Q: What does ωB97X-D3(BJ) give for gaseous WH2Cl⁻ (quintet, anion of: chlorodihydridotungsten)?
A: The center–ligand internuclear distance R(W–H) is 1.769 Å, the W–Cl distance is 2.418 Å, the θ_Cl-W-H is 136 degrees and the H–W–H interatomic angle is 88 degrees.

Task: estimate the ωB97X-D3(BJ) result for gaseous WHF⁻ (quartet, anion of: fluorohydridotungsten) (remark: a ground state's spin is unsure).
Answer: W–H distance 1.773 Å, W–F distance 1.934 Å and θ_F-W-H 140 degrees